GGA-PBEsol predicts that the band of the Mo-O stretch of O bonded to Hf and Mo (mixed with the wag of NH2 bonded to two Hf; one mode per cell) at the reacting site after the step N-H* + MoO2Cl2 → N-MoO2Cl* + HCl on aminated monoclinic HfO2(001) covered with bridging NH2 (3.8 per nm²) and bridging OH (3.8 per nm²) (slab model with a cell area of 1.1 nm²) (remark: not checked against measurements; the product may have lower forms) has an infrared intensity I⊥ (per cell, field perpendicular to the surface plane) of 4.9 km/mol.
DFT-LDA predicts that (Nd, Al) co-substituted perovskite BaTiO3 (6 Nd on Ba sites and 6 Al on Ti sites per 8 formula units) (one quasi-random cell, stress-free, space group Ama2, pseudocubic axes a ≤ b ≤ c) (remark: not checked against measurements) has an a-axis length of 3.757 angstrom, a unit-cell dimension b of 3.785 angstrom, a unit cell parameter c of 3.785 angstrom, a volume per formula unit of 53.82 Å^3, an average bond angle at the anions bridging octahedra of 166.3 deg and a max(abs(α − 90°), abs(β − 90°), abs(γ − 90°)) of 0.3 deg.
harmonic transition-state theory on r2SCAN+rVV10//rev-vdW-DF2 gives the dissociation of adsorbed CH3CH(CH3)OH into CH3CH(CH3)O* and H* on Ru(0001) bearing 1.3 hexafluoroacetylacetonate per nm² (1.59 nm² cell, hfac: hexafluoroacetylacetonate) (remark: the same calculation in rev-vdW-DF2 missed its lab check on clean surfaces' barriers; the barrier may be too high, as the path starts above the reactants' lowest state; any barrier to entering the layer is left out; may be too fast, as any rise to the separated fragments isn't counted) a log10 of the probability of reaction per impinging gas molecule at 300 °C, provided the layer does not block it of 0.0.
r2SCAN on HSE06 geometries gives Ni replacing Ti in rutile (TiO2) (charge -2, spin 1, about D2h symmetry, nucleus: Ti with 6 O at 1.87 to 2.00 Å, 3.54 Å from the atom with the most spin, mean of 4 alike) (remark: hardly checked against measurements for such a metal; in a test radical the isotropic part was over 25% off the all-electron value) an isotropic HFCC of titanium-47 of 0.23 MHz and a dipolar hyperfine constant T for ⁴⁷Ti (A∥ = a_iso + 2T) of 0.19 MHz.